According to HSE06, a (100)-oriented IrCs2FCl5 surface (space group No. 107) (14.2 Å thick film) has a largest single-site spin moment (m_max) of 0.590 Bohr magnetons. According to PBEsol+U, H2FePO5 (space group No. 15) (remark: not the ground state) has a largest single-site spin moment (m_max) of 4.348 Bohr magnetons. According to r²SCAN+rVV10, VCsSe2 (space group No. 15) has a largest single-site spin moment (m_max) of 1.875 Bohr magnetons. According to HSEsol, Cr3Sn2Se8 (space group No. 12) has a largest single-site spin moment (m_max) of 3.424 Bohr magnetons. According to r²SCAN+D4, Al6Ga2B8CN15 (space group No. 1) (remark: doubtful) has a largest single-site spin moment (m_max) of 0.001 Bohr magnetons. At the PBEsol level, inverse Heusler AlCoMn2 (remark: doubtful) shows a largest single-site spin moment (m_max) of 2.404 Bohr magnetons. At the r²SCAN+D3(BJ)-ATM level, K2VBr6 (space group C2/m) shows a largest single-site spin moment (m_max) of 1.087 Bohr magnetons. According to r2SCAN, a (110)-oriented slab of BiPdGd (approx. thickness 12 Å, Y instead of the outermost Gd) has a largest single-site spin moment (m_max) of 7.050 Bohr magnetons. According to HSE06, Fe2La3Sb3O14 (space group No. 166) has a largest single-site spin moment (m_max) of 3.703 Bohr magnetons. According to HSE06, V_F[0] in SnLiRbF6 (space group No. 149) (periodic cell with 27 atoms) (remark: doubtful: two programs disagree under PBEsol) has a largest single-site spin moment (m_max) of 0.157 Bohr magnetons. At the HSE06 level, P_Si (site 1 of 4) in ordered Ge0.75Si0.25 (space group No. 156) (substituted fraction x = 1/12) shows a largest single-site spin moment (m_max) of 0.044 Bohr magnetons. According to r²SCAN+rVV10, Cd_Ag in AgCsTeS3 (space group No. 14) (substituted fraction x = 1/4) has a largest single-site spin moment (m_max) of 0.077 Bohr magnetons.